orthorhombic Mg<sub>3</sub>CuO<sub>4</sub> (magnesium copper oxide) [Cmmm] was studied in PBEsol, where its net spin moment equals 0.12 Bohr magnetons per atom.
Within r2SCAN, orthorhombic ZnFe<sub>2</sub>O<sub>4</sub> (zinc iron oxide) [Imma] is found to have a net spin moment of 0.00 Bohr magnetons per atom.
orthorhombic Fe<sub>3</sub>GaN (iron gallium nitride) [Cmcm] (+1% isotropic strain within the (001) plane) was studied in PBEsol, where its net spin moment equals 0.89 Bohr magnetons per atom.
orthorhombic intermetallic NiFe<sub>8</sub>Pt [Cmmm] was studied in PBEsol, where its net spin moment equals 1.94 Bohr magnetons per atom.